Simulation summary

r2SCAN predicts that trigonal SrCaNBr (space group P-3m1) (remark: without LO-TO splitting) has a highest optical phonon frequency at Γ of 472 cm⁻¹. MACE-MPA-0 (machine-learned potential) predicts that tetragonal RhSn2 (space group I4/mcm) (+3% (110) biaxial strain) (remark: without LO-TO splitting) has a highest optical phonon frequency at Γ of 143 cm⁻¹. PET-OMAD-S (machine-learned potential) predicts that anti-K2NiF4-type Ca4P2O (remark: without LO-TO splitting) has a highest optical phonon frequency at Γ of 461 cm⁻¹. r2SCAN gives rhombohedral In4GaAsSb4 (space group R3m) (remark: without LO-TO splitting) a highest optical phonon frequency at Γ of 211 cm⁻¹. PBEsol gives hexagonal MnIn (space group P6/mmm) (under uniaxial strain of +1% in the [11-20] direction) (remark: without LO-TO splitting) a highest optical phonon frequency at Γ of 251 cm⁻¹. PBEsol gives cubic NaPN2 (space group Fd-3m) (remark: without LO-TO splitting) a highest optical phonon frequency at Γ of 1362 cm⁻¹. HSE06 predicts that tetragonal LaZr2Ir2 (space group I4/mmm) (at 1 GPa) (remark: without LO-TO splitting) has a highest optical phonon frequency at Γ of 230 cm⁻¹. r2SCAN predicts that tetragonal Cu2ZnI4 (space group I-42m) (remark: without LO-TO splitting) has a highest optical phonon frequency at Γ of 171 cm⁻¹. PBEsol predicts that YPd2CuGa2 (space group P-3m1) (remark: without LO-TO splitting) has a highest optical phonon frequency at Γ of 227 cm⁻¹. PET-OMAD-S (machine-learned potential) gives omega-phase Nb (under uniaxial strain of +1.5% in the [1-100] direction) (remark: without LO-TO splitting) a highest optical phonon frequency at Γ of 173 cm⁻¹. PBEsol predicts that orthorhombic HfRhPtPd (space group Pmmm) (remark: without LO-TO splitting) has a highest optical phonon frequency at Γ of 209 cm⁻¹. PBEsol gives trigonal BeCd5Se2Te4 (space group P3m1) (remark: without LO-TO splitting) a highest optical phonon frequency at Γ of 452 cm⁻¹. rVV10 predicts that In2Ga2STe3 (space group P3m1) (-1.5% biaxial strain in the (0001) plane) (remark: without LO-TO splitting) has a highest optical phonon frequency at Γ of 269 cm⁻¹. HSE06 gives orthorhombic ScIrGa2 (space group Cmcm) (at 6 GPa) (remark: without LO-TO splitting) a highest optical phonon frequency at Γ of 252 cm⁻¹. r2SCAN gives trigonal InGa5P4As2 (space group P3m1) (remark: without LO-TO splitting) a highest optical phonon frequency at Γ of 380 cm⁻¹. PET-OMat-S (machine-learned potential) gives rhombohedral Ga3Al2P2Sb3 (space group R3m) ([11-20]–[1-100] shear strain: +6.75%) (remark: without LO-TO splitting) a highest optical phonon frequency at Γ of 406 cm⁻¹. PBEsol predicts that CsNaZnS2 (space group C2/c) (remark: without LO-TO splitting) has a highest optical phonon frequency at Γ of 319 cm⁻¹. HSE06 gives rhombohedral In3Al2P2As3 (space group R3m) (+1% (0001) biaxial strain, out-of-plane dimension fixed) (remark: without LO-TO splitting) a highest optical phonon frequency at Γ of 431 cm⁻¹. PBEsol predicts that MgTe (space group F-43m) (remark: without LO-TO splitting) has a highest optical phonon frequency at Γ of 240 cm⁻¹. Experiment gives MgTe (phase not stated) a zone-centre TO phonon of 235 cm⁻¹ (300 K, Raman spectroscopy). rVV10 gives rhombohedral SnGeSb2S5 (space group R3m) (remark: without LO-TO splitting) a highest optical phonon frequency at Γ of 276 cm⁻¹. MACE-MPA-0 (machine-learned potential) predicts that tetragonal Sc2AuAg (space group P4/mmm) (remark: without LO-TO splitting) has a highest optical phonon frequency at Γ of 188 cm⁻¹. PET-OMat-S (machine-learned potential) gives monoclinic Ag2CdGeSe3Te (space group Cm) (+0.8% (010) biaxial strain) (remark: without LO-TO splitting) a highest optical phonon frequency at Γ of 239 cm⁻¹. PBEsol gives monoclinic ZnTeO4 (space group P2/c) (at 8 GPa) (remark: without LO-TO splitting) a highest optical phonon frequency at Γ of 792 cm⁻¹. EAM (force field) predicts that orthorhombic NiCuAl (space group Imma) (at the lattice parameters of TiCuAl) (remark: without LO-TO splitting) has a highest optical phonon frequency at Γ of 423 cm⁻¹.